formula	symmetry	case	theory	remark	product of resistivity and electron mean free path along the c direction [10⁻¹⁶ Ω m²]
RhLaCa₂Sr	No. 123	in the unit cell of SrCa₂LaNi	r²SCAN	-	20.92
Al₅Ru	No. 164	-	r²SCAN	-	7.330
Y₃GeTe₂	No. 164	-	r²SCAN	-	24.86
TaMoN	No. 129	in the unit cell of ZrTaN	r²SCAN	-	13.01
Zr₂NbCN₂	No. 107	in the unit cell of HfZr₂CN₂	r²SCAN	-	25.54
Y₂Ag	No. 123	in the unit cell of MgY₂	PBEsol	-	41.23
MgMo2Au3	P4/mmm	-	r²SCAN	-	26.08
Mo₃ZrGe₂	No. 107	in the unit cell of ZrTi₃Ge₂	PBEsol	-	11.95
ZrSc₂Zn₂	No. 139	in the unit cell of Mg₂Sc₂Zr	PBEsol	-	22.27
NbHf₂Si	No. 123	in the unit cell of Hf₂NbGa	PBEsol	doubtful	18.77
AgPtIn₂	No. 123	-	r²SCAN	-	11.58
CaMg2Pt2	I4/mmm	on the lattice of CaMg2Au2	r²SCAN	-	9.280
SnW	No. 191	-	r²SCAN	-	8.515
Zn₂Ti₂C	No. 166	-	r²SCAN	-	29.81
Cu₃Ni₂Zr	No. 191	-	r²SCAN	-	8.103
Al₃Pt₂Y	No. 191	-	SOGGA	-	13.93
BaPt2Al2	I4/mmm	on the lattice of BaPt2Zn2	r²SCAN	-	22.99
AgZr₂Si	No. 123	-	PBEsol	-	25.27
AgZn₅	No. 123	-	r²SCAN	-	8.495
Al₃Ag₂Ba	No. 191	-	r²SCAN	-	15.84
InPdBa	No. 187	-	PBEsol	-	19.08
CaCu3Si	I4mm	on the lattice of CaPt3Si	r²SCAN	-	11.84
BaRuTe	P-6m2	-	N12	-	202.4
PdNbGe	No. 187	-	PBEsol	-	9.475
Cu₂Mg₃Sr	No. 191	in the unit cell of SrMg₃Ag₂	PBEsol	-	9.408
CuSrSi	No. 129	in the unit cell of SrIrSi	r²SCAN	-	39.45
ZnTa	No. 123	-	WC	-	22.55
AgPd₃	No. 139	-	PBEsol	-	8.814
Hf₂CAs	No. 160	-	PBEsol	doubtful: two programs disagree under PBEsol	11.88
Mo₃Nb₂Hf	No. 123	-	r²SCAN	-	8.974
AgCd	No. 166	-	PBEsol	-	9.255
Cu₅Au	No. 189	-	r²SCAN	-	8.219